## second intermediate in the aqueous cleavage of the Si-Si bond of SiH3-SiH3 (a cluster model of silicon) by OH⁻, 1 further explicit water, etchant at 1 mol/L, associative path; at this point: with the bond broken and a new group on the center
B3LYP-D4/C-PCM results
internuclear distance of the scissile Si–Si bond to the leaving group: 4.163 Å
length of the new Si-O bond: 1.654 Å
angle between the newly formed bond and the leaving-group bond: 46 °

## first intermediate in the aqueous cleavage of the Si-Si bond of SiH(OSiH3)(SiH3)-SiH3 (a cluster model of silicon's native oxide) by F⁻ with NH4⁺, 3 further explicit waters, etchant at 1 mol/L, its parts already together, associative path; at this point: adduct
B3LYP-D4/C-PCM results
internuclear distance of the scissile Si–Si bond to the leaving group: 2.352 Å
length of the new Si-F bond: 1.857 Å
angle between the newly formed bond and the leaving-group bond: 87 °

## first transition state in the aqueous cleavage of the Si-Si bond of SiH2(OH)-SiH3 (a cluster model of silicon) by HF with H3O⁺, 3 further explicit waters, etchant at 1 mol/L, its parts already together, associative path; at this point: Si-F forms and 3 H transfers
B3LYP-D4/C-PCM results
internuclear distance of the scissile Si–Si bond to the leaving group: 2.345 Å
magnitude of the imaginary frequency ν‡: 228 cm^-1
silicon–fluorine separation along the forming bond: 2.205 Å
angle θ between the incipient bond and the bond to the leaving group (LG): 80 °

## INT1 on the aqueous pathway for HF2⁻ scission of the Si–Si bond of the silicon model cluster SiH2(SiH3)–SiH3, 6 further explicit waters, etchant at 1 mol/L, associative path; at this point: adduct
B3LYP-D4/C-PCM results
internuclear distance of the scissile Si–Si bond to the leaving group: 2.475 Å
length of the new Si-F bond: 1.869 Å
angle between the newly formed bond and the leaving-group bond: 176 °

## the intermediate in the aqueous cleavage of the Si-Si bond of Si(OH)3-Si(GeH3)3 (a cluster model of SiGe) by water, 3 further explicit waters, in pure water, direct path with no adduct; at this point: with the bond broken and a new group on the center
B3LYP-D4/C-PCM results
internuclear distance of the scissile Si–Si bond to the leaving group: 4.305 Å

## aqueous-phase intermediate of the oxidation of SiH(SiH3)F-SiH3, a silicon cluster model, at its Si-Si bond by the ClO⁻ anion, 3 further explicit waters, etchant at 1 mol/L, multistep oxidation; at this point: adduct
B3LYP-D4/C-PCM results
internuclear distance of the scissile Si–Si bond to the leaving group: 2.364 Å
length of the new Si-O bond: 1.939 Å
angle between the newly formed bond and the leaving-group bond: 86 °

## second transition state in the aqueous cleavage of the Si-Si bond of SiH2(SiH3)-SiH3 (a cluster model of silicon) by HF2⁻, 1 further explicit water, etchant at 1 mol/L, associative path; at this point: Si-Si breaks and 2 H transfers
B3LYP-D4/C-PCM results
internuclear distance of the scissile Si–Si bond to the leaving group: 3.514 Å
magnitude of the imaginary frequency ν‡: 1279 cm^-1

## second transition state in the aqueous cleavage of the Si-Si bond of Si(OH)-Si at a corner of a ten-atom cage cut from silicon and capped with H, as on a (111) face (a cluster model of silicon) by OH⁻ with N(CH3)4⁺, 3 further explicit waters, etchant at 1 mol/L, its parts already together, direct path with no adduct; at this point: H transfer
B3LYP-D4/C-PCM results
internuclear distance of the scissile Si–Si bond to the leaving group: 4.142 Å
magnitude of the imaginary frequency ν‡: 995 cm^-1

## intermediate in the aqueous oxidation of the Si-Si bond of SiH(OSiH3)2-SiH3 (a cluster model of silicon's native oxide) by ClO⁻, 3 further explicit waters, etchant at 1 mol/L, multistep oxidation; at this point: adduct
B3LYP-D4/C-PCM results
internuclear distance of the scissile Si–Si bond to the leaving group: 2.377 Å

## the first transition state in the aqueous cleavage of the Si-Si bond of SiH2-SiH2 in the ring SiH2(SiH2)4 (a cluster model of amorphous silicon) by water, 3 further explicit waters, in pure water, direct path with no adduct; at this point: Si-O forms, Si-Si breaks and 2 H transfers
B3LYP-D4/C-PCM results
internuclear distance of the scissile Si–Si bond to the leaving group: 3.004 Å
magnitude of the imaginary frequency ν‡: 507 cm^-1
silicon–oxygen separation along the forming bond: 1.754 Å
angle θ between the incipient bond and the bond to the leaving group (LG): 177 °

## second intermediate in the aqueous cleavage of the Si-Si bond of SiF2-Si on an edge of a ten-atom cage cut from silicon and capped with H, as on a (100) face (a cluster model of silicon) by NH2O⁻, 3 further explicit waters, etchant at 1 mol/L, associative path; at this point: adduct
B3LYP-D4/C-PCM results
internuclear distance of the scissile Si–Si bond to the leaving group: 2.449 Å

## first transition state in the aqueous cleavage of the Si-Si bond of SiH(NH2)2-SiH3 (a cluster model of silicon-rich nitride) by F⁻, 3 further explicit waters, etchant at 1 mol/L, associative path; at this point: Si-F forms
B3LYP-D4/C-PCM results
internuclear distance of the scissile Si–Si bond to the leaving group: 2.343 Å
magnitude of the imaginary frequency ν‡: 103 cm^-1
silicon–fluorine separation along the forming bond: 2.223 Å
angle θ between the incipient bond and the bond to the leaving group (LG): 77 °

## second intermediate in the aqueous cleavage of the Si-Si bond of SiH(OH)-SiH2 in the ring SiH(OH)(SiH2)4 (a cluster model of amorphous silicon) by OH⁻, 3 further explicit waters, etchant at 1 mol/L, associative path; at this point: with the bond broken and a new group on the center
B3LYP-D4/C-PCM results
internuclear distance of the scissile Si–Si bond to the leaving group: 4.282 Å

## first transition state in the aqueous cleavage of the Si-Si bond of Si(OH)3-Si(SiH3)(GeH3)2 (a cluster model of SiGe) by HF2⁻, 3 further explicit waters, etchant at 1 mol/L, associative path; at this point: Si-F forms
B3LYP-D4/C-PCM results
internuclear distance of the scissile Si–Si bond to the leaving group: 2.332 Å
magnitude of the imaginary frequency ν‡: 154 cm^-1
silicon–fluorine separation along the forming bond: 2.315 Å
angle θ between the incipient bond and the bond to the leaving group (LG): 77 °

## second intermediate in the aqueous cleavage of the Si-Si bond of SiF3-SiF3 (a cluster model of silicon) by HF2⁻, 3 further explicit waters, etchant at 1 mol/L, associative path; at this point: adduct
B3LYP-D4/C-PCM results
internuclear distance of the scissile Si–Si bond to the leaving group: 2.404 Å

## the second transition state in the aqueous cleavage of the Si-Si bond of Si(OH)3-Si(OH)3 (a cluster model of silicon) by HF2⁻, 3 further explicit waters, etchant at 1 mol/L, associative path; at this point: Si-Si breaks
B3LYP-D4/C-PCM results
internuclear distance of the scissile Si–Si bond to the leaving group: 3.107 Å
magnitude of the imaginary frequency ν‡: 106 cm^-1